Simulation summary

| compound | space group | system | method | remark | result |
|---|---|---|---|---|---|
| cubic AlOs | Pm-3m | V_Al migration, self-diffusion, rich limits set by the pure elements or spontaneous vacancies, ignoring other compounds | PBEsol on r2SCAN geometries | the same calculation in r2SCAN missed its lab check; diffusion in real samples may be far faster | activation energy of diffusion with equilibrium vacancies, Os-rich 6.08 eV; activation energy of diffusion with equilibrium vacancies, Al-rich 6.79 eV |
| hexagonal VN (vanadium nitride) | P-6m2 | vacancy-mediated Sn diffusion, on N's site, paired with a vacancy of N, rich limits set by the pure elements or spontaneous vacancies, ignoring other compounds | RPBE on r2SCAN geometries | the same calculation in r2SCAN missed its lab check; a structure wasn't relaxed in its final electronic state; an upper bound; diffusion in real samples may be far faster | activation energy of diffusion with equilibrium vacancies, V-rich 3.73 eV; activation energy of diffusion with equilibrium vacancies, N-rich 5.68 eV |
| V2N | P-31m | Bi migration by the vacancy mechanism, on V's site, paired with a vacancy of V, rich limits set by the pure elements or spontaneous vacancies, ignoring other compounds | PBEsol on r2SCAN geometries | the same calculation in r2SCAN missed its lab check; diffusion in real samples may be far faster | activation energy of diffusion with equilibrium vacancies, V-rich 3.66 eV; activation energy of diffusion with equilibrium vacancies, N-rich 1.98 eV |
| tetragonal CuAl2 (copper dialuminide) | I4/mcm | vacancy-mediated Ir diffusion, starting from Ir on Al's site and a vacancy of Al, whose lowest pair has Ir moved to Cu's site, rich limits set by the pure elements or spontaneous vacancies, ignoring other compounds | PBEsol on r2SCAN geometries | the same calculation in r2SCAN missed its lab check; a lower, disordered structure isn't counted; diffusion in real samples may be far faster | activation energy of diffusion with equilibrium vacancies, Cu-rich 2.03 eV; activation energy of diffusion with equilibrium vacancies, Al-rich 2.29 eV |
| cubic RuAl (ruthenium aluminide) | Pm-3m | vacancy-mediated Be diffusion, on Ru's site, paired with a vacancy of Ru, rich limits set by the pure elements or spontaneous vacancies, ignoring other compounds | r²SCAN | this method missed its lab check; an upper bound; diffusion in real samples may be far faster | activation energy of diffusion with equilibrium vacancies, Ru-rich 3.87 eV; activation energy of diffusion with equilibrium vacancies, Al-rich 2.45 eV |
| W | Im-3m | Cd migration by the vacancy mechanism, on W's site, paired with a vacancy of W | r²SCAN | this method missed its lab check on differences between solutes | activation energy of diffusion with equilibrium vacancies 4.99 eV; diffusion activation energy at constant vacancy concentration 1.38 eV |
| Al3Sc | Pm-3m | Y migration by the vacancy mechanism, starting from Y on Al's site and a vacancy of Al, whose lowest pair has Y moved to Sc's site, rich limits set by the pure elements or spontaneous vacancies, ignoring other compounds | PBEsol on r2SCAN geometries | the same calculation in r2SCAN missed its lab check; diffusion in real samples may be far faster | activation energy of diffusion with equilibrium vacancies, Al-rich 2.44 eV; activation energy of diffusion with equilibrium vacancies, Sc-rich 1.81 eV |
| cubic Ag (silver) | Fm-3m | V_Ag migration, self-diffusion | RPBE on r2SCAN geometries | - | activation energy of diffusion with equilibrium vacancies 1.17 eV |
| cubic Mo3Si (trimolybdenum silicide) | Pm-3n | vacancy-mediated vanadium diffusion, on Mo's site, paired with a vacancy of Mo, rich limits set by the pure elements or spontaneous vacancies, ignoring other compounds | PBEsol on r2SCAN geometries | the same calculation in r2SCAN missed its lab check; diffusion in real samples may be far faster | activation energy of diffusion with equilibrium vacancies, Mo-rich 5.34 eV; activation energy of diffusion with equilibrium vacancies, Si-rich 4.84 eV |
| cubic NiSi2 (nickel disilicide) | Fm-3m | vacancy-mediated Cd diffusion, on Si's site, paired with a vacancy of Si, rich limits set by the pure elements or spontaneous vacancies, ignoring other compounds | r²SCAN | this method missed its lab check; an upper bound; diffusion in real samples may be far faster | activation energy of diffusion with equilibrium vacancies, Ni-rich 1.38 eV; activation energy of diffusion with equilibrium vacancies, Si-rich 1.55 eV |
| trigonal Al3Ni2 | P-3m1 | vacancy-mediated Re diffusion, on Al's site, paired with a vacancy of Al, rich limits set by the pure elements or spontaneous vacancies, ignoring other compounds | r²SCAN | this method missed its lab check; diffusion in real samples may be far faster | activation energy of diffusion with equilibrium vacancies, Ni-rich 3.26 eV; activation energy of diffusion with equilibrium vacancies, Al-rich 4.33 eV |
| hexagonal TaN (tantalum nitride) | P-6m2 | vacancy-mediated Ir diffusion, on Ta's site, paired with a vacancy of Ta, rich limits set by the pure elements or spontaneous vacancies, ignoring other compounds | optB86b-vdW on r2SCAN geometries | the same calculation in r2SCAN missed its lab check; may not be converged with the cell's size; diffusion in real samples may be far faster | activation energy of diffusion with equilibrium vacancies, Ta-rich 5.99 eV; activation energy of diffusion with equilibrium vacancies, N-rich 3.32 eV |
| cubic Al (aluminum) | Fm-3m | vacancy-mediated Bi diffusion, on Al's site, paired with a vacancy of Al | PBEsol on r2SCAN geometries | the same calculation in r2SCAN missed its lab check on differences between solutes | activation energy of diffusion with equilibrium vacancies 0.91 eV; diffusion activation energy at constant vacancy concentration 0.22 eV |
| hexagonal Hf (hafnium) | P6_3/mmc | vacancy-mediated Mo diffusion, on Hf's site, paired with a vacancy of Hf | PBEsol on r2SCAN geometries | the same calculation in r2SCAN missed its lab check on differences between solutes | activation energy of diffusion with equilibrium vacancies 2.86 eV; diffusion activation energy at constant vacancy concentration 0.50 eV |
| trigonal Nb2N (diniobium nitride) | P-31m | vacancy-mediated Sb diffusion, on Nb's site, paired with a vacancy of Nb, rich limits set by the pure elements or spontaneous vacancies, ignoring other compounds | r²SCAN | this method missed its lab check; diffusion in real samples may be far faster | activation energy of diffusion with equilibrium vacancies, Nb-rich 5.54 eV; activation energy of diffusion with equilibrium vacancies, N-rich 3.97 eV |
| orthorhombic IrSi (iridium monosilicide) | Pnma | vacancy-mediated Mg diffusion, on Si's site, paired with a vacancy of Si, axes b < a < c, rich limits set by the pure elements or spontaneous vacancies, ignoring other compounds | r²SCAN | this method missed its lab check; an upper bound; diffusion in real samples may be far faster | activation energy of diffusion with equilibrium vacancies, Ir-rich 3.02 eV; activation energy of diffusion with equilibrium vacancies, Si-rich 4.49 eV |